Calculations on wurtzite Al0.75Sc0.25N carrying Zn on the cation sublattice at 8.33% site occupancy and O on the anion sublattice at 8.33% site occupancy (stress-free, one quasi-random Al32Sc12Zn4N44O4 cell, uniform polarization reversal through the layered hexagonal structure) with PBEsol yield a switched charge density along c divided by two (P_s) of 112.4 μC/cm2.

With r2SCAN, we obtain for HfO2 in the polar orthorhombic Pca2_1 phase (stress-free, uniform polarization reversal with the polar and spacer layers swapping roles) (remark: not checked against measurements) a switched charge density along c divided by two (P_s) of 52.2 μC/cm2.

With PBEsol, we obtain for yttrium-doped wurtzite Ga0.75Sc0.25N (8.33% of cation sites) (stress-free, one quasi-random Ga32Sc12Y4N48 cell, uniform polarization reversal through the layered hexagonal structure) a switched charge density along c divided by two (P_s) of 113.0 μC/cm2.

Calculations on boron-doped wurtzite AlN (16.7% of cation sites) ((0001) film at 0% biaxial strain, one quasi-random Al40B8N48 cell, uniform polarization reversal through the layered hexagonal structure) with PBEsol yield a switched charge density along c divided by two (P_s) of 142.2 μC/cm2.

With r2SCAN, we obtain for wurtzite Al0.75Sc0.25N with Y on 16.7% of the cation sites ((0001) film at +3% biaxial strain, one quasi-random Al28Sc12Y8N48 cell, uniform polarization reversal through the layered hexagonal structure) a switched charge density along c divided by two (P_s) of 80.1 μC/cm2.

With PBEsol, we obtain for boron-doped wurtzite AlN (8.33% of cation sites) ((0001) film at 0% biaxial strain, one quasi-random Al44B4N48 cell, uniform polarization reversal through the layered hexagonal structure) a switched charge density along c divided by two (P_s) of 137.7 μC/cm2.

Calculations on Sc-doped wurtzite GaN with Sc on 41.7% of cation sites, confined to alternate (0001) planes (stress-free, Ga28Sc20N48 cell, uniform polarization reversal through the layered hexagonal structure) with LDA yield a switched charge density along c divided by two (P_s) of 115.1 μC/cm2.

Calculations on wurtzite Al0.67Sc0.33N with Zn on 6.25% of the cation sites and compensating vacancies on 2.08% of the N sites (stress-free, one quasi-random Al29Sc16Zn3N47 cell, uniform polarization reversal through the layered hexagonal structure) with r²SCAN+rVV10 yield a switched charge density along c divided by two (P_s) of 106.2 μC/cm2, a mean distance moved by the anions relative to the cations of 1.040 Å and a path-averaged Z* per anion of -3.03 e.

With r2SCAN, we obtain for scandium-doped wurtzite AlN (41.7% of cation sites) ((0001) film at -1% biaxial strain, one quasi-random Al28Sc20N48 cell, uniform polarization reversal through the layered hexagonal structure) a switched charge density along c divided by two (P_s) of 111.7 μC/cm2.

Calculations on scandium-doped wurtzite AlN (27.1% of cation sites) (stress-free, one quasi-random Al35Sc13N48 cell, uniform polarization reversal through the layered hexagonal structure) with r²SCAN+rVV10 yield a switched charge density along c divided by two (P_s) of 116.1 μC/cm2, a mean distance moved by the anions relative to the cations of 1.091 Å and a path-averaged Z* per anion of -3.00 e.

Calculations on yttrium-doped wurtzite Al0.75Sc0.25N (4.17% of cation sites) (stress-free, one quasi-random Al34Sc12Y2N48 cell, uniform polarization reversal through the layered hexagonal structure) with r2SCAN yield a switched charge density along c divided by two (P_s) of 114.1 μC/cm2.

With r²SCAN+rVV10, we obtain for wurtzite Al0.67Sc0.33N with Y on 2.08% of the cation sites (stress-free, one quasi-random Al31Sc16YN48 cell, uniform polarization reversal through the layered hexagonal structure) a switched charge density along c divided by two (P_s) of 108.7 μC/cm2, a mean distance moved by the anions relative to the cations of 1.045 Å and a path-averaged Z* per anion of -3.02 e.

Calculations on gallium-doped wurtzite Al0.67Sc0.33N (16.7% of cation sites) ((0001) film at -2% biaxial strain, one quasi-random Al24Sc16Ga8N48 cell, uniform polarization reversal through the layered hexagonal structure) with r²SCAN+rVV10 yield a switched charge density along c divided by two (P_s) of 124.7 μC/cm2, a mean distance moved by the anions relative to the cations of 1.216 Å and a path-averaged Z* per anion of -2.94 e.

With r²SCAN+rVV10, we obtain for wurtzite GaN with Sc on 33.3% of the cation sites ((0001) film at +1% biaxial strain, one quasi-random Ga32Sc16N48 cell, uniform polarization reversal through the layered hexagonal structure) a switched charge density along c divided by two (P_s) of 111.1 μC/cm2, a mean distance moved by the anions relative to the cations of 1.116 Å and a path-averaged Z* per anion of -3.07 e.

With r2SCAN, we obtain for wurtzite AlN with Gd on 41.7% of the cation sites (stress-free, one quasi-random Al28Gd20N48 cell, uniform polarization reversal through the layered hexagonal structure) a switched charge density along c divided by two (P_s) of 102.1 μC/cm2.

Calculations on yttrium-doped wurtzite GaN (8.33% of cation sites) ((0001) film at +3% biaxial strain, one quasi-random Ga44Y4N48 cell, uniform polarization reversal through the layered hexagonal structure) with r2SCAN yield a switched charge density along c divided by two (P_s) of 115.0 μC/cm2.

Calculations on wurtzite GaN with B on 16.7% of the cation sites ((0001) film at -3% biaxial strain, one quasi-random Ga40B8N48 cell, uniform polarization reversal through the layered hexagonal structure) with r2SCAN yield a switched charge density along c divided by two (P_s) of 152.5 μC/cm2.

Calculations on polar orthorhombic (Pca21) ZrO2 ((001) film at +3% biaxial strain, uniform polarization reversal through the tetragonal structure) with r²SCAN+rVV10 (remark: not checked against measurements; the tetragonal structure is no minimum here, so the path may pass by others) yield a switched charge density along c divided by two (P_s) of 40.2 μC/cm2.

Calculations on Sc-doped wurtzite AlN with Sc on 25% of cation sites, confined to alternate (0001) planes (stress-free, Al36Sc12N48 cell, uniform polarization reversal through the layered hexagonal structure) with PBEsol yield a switched charge density along c divided by two (P_s) of 118.3 μC/cm2.

Calculations on wurtzite ZnO with Mg on 16.7% of the cation sites ((0001) film at -2% biaxial strain, one quasi-random Zn40Mg8O48 cell, uniform polarization reversal through the layered hexagonal structure) with r²SCAN+rVV10 yield a switched charge density along c divided by two (P_s) of 93.1 μC/cm2, a mean distance moved by the anions relative to the cations of 1.367 Å and a path-averaged Z* per anion of -1.95 e.

With r2SCAN, we obtain for yttrium-doped wurtzite AlN (16.7% of cation sites) ((0001) film at 0% biaxial strain, one quasi-random Al40Y8N48 cell, uniform polarization reversal through the layered hexagonal structure) a switched charge density along c divided by two (P_s) of 120.1 μC/cm2.

With r²SCAN+rVV10, we obtain for yttrium-doped wurtzite Al0.75Sc0.25N (8.33% of cation sites) ((0001) film at -3% biaxial strain, one quasi-random Al32Sc12Y4N48 cell, uniform polarization reversal through the layered hexagonal structure) a switched charge density along c divided by two (P_s) of 126.9 μC/cm2, a mean distance moved by the anions relative to the cations of 1.244 Å and a path-averaged Z* per anion of -2.91 e.

With PBEsol, we obtain for scandium-doped wurtzite GaN (16.7% of cation sites) with dopants filling consecutive basal planes in turn (stress-free, Ga40Sc8N48 cell, uniform polarization reversal through the layered hexagonal structure) a switched charge density along c divided by two (P_s) of 127.4 μC/cm2.

With PBEsol, we obtain for yttrium-doped wurtzite GaN (16.7% of cation sites) ((0001) film at +1% biaxial strain, one quasi-random Ga40Y8N48 cell, uniform polarization reversal through the layered hexagonal structure) a switched charge density along c divided by two (P_s) of 115.8 μC/cm2.

Calculations on scandium-doped wurtzite GaN (50% of cation sites) ((0001) film at +3% biaxial strain, one quasi-random Ga24Sc24N48 cell, uniform polarization reversal through the layered hexagonal structure) with PBEsol yield a switched charge density along c divided by two (P_s) of 70.2 μC/cm2.

Calculations on gadolinium-doped wurtzite Al0.75Sc0.25N (8.33% of cation sites) (stress-free, one quasi-random Al32Sc12Gd4N48 cell, uniform polarization reversal through the layered hexagonal structure) with r2SCAN yield a switched charge density along c divided by two (P_s) of 110.2 μC/cm2.

With r2SCAN, we obtain for the wurtzite polymorph of ZnO ((0001) film at +3% biaxial strain, uniform polarization reversal through the layered hexagonal structure) a switched charge density along c divided by two (P_s) of 71.7 μC/cm2.

With r²SCAN+rVV10, we obtain for magnesium-doped wurtzite ZnO (50% of cation sites) ((0001) film at -3% biaxial strain, one quasi-random Zn24Mg24O48 cell, uniform polarization reversal through the layered hexagonal structure) a switched charge density along c divided by two (P_s) of 94.3 μC/cm2, a mean distance moved by the anions relative to the cations of 1.376 Å and a path-averaged Z* per anion of -1.95 e.

Calculations on gallium-doped wurtzite Al0.67Sc0.33N (8.33% of cation sites) ((0001) film at 0% biaxial strain, one quasi-random Al28Sc16Ga4N48 cell, uniform polarization reversal through the layered hexagonal structure) with r2SCAN yield a switched charge density along c divided by two (P_s) of 112.2 μC/cm2.

With r2SCAN, we obtain for gallium-doped wurtzite Al0.75Sc0.25N (16.7% of cation sites) ((0001) film at -2% biaxial strain, one quasi-random Al28Sc12Ga8N48 cell, uniform polarization reversal through the layered hexagonal structure) a switched charge density along c divided by two (P_s) of 130.0 μC/cm2.

With PBEsol, we obtain for gallium-doped wurtzite AlN (66.7% of cation sites) (stress-free, one quasi-random Ga32Al16N48 cell, uniform polarization reversal through the layered hexagonal structure) a switched charge density along c divided by two (P_s) of 134.7 μC/cm2.

Calculations on scandium-doped wurtzite GaN (25% of cation sites) with dopants filling consecutive basal planes in turn (stress-free, Ga36Sc12N48 cell, uniform polarization reversal through the layered hexagonal structure) with r2SCAN yield a switched charge density along c divided by two (P_s) of 123.6 μC/cm2.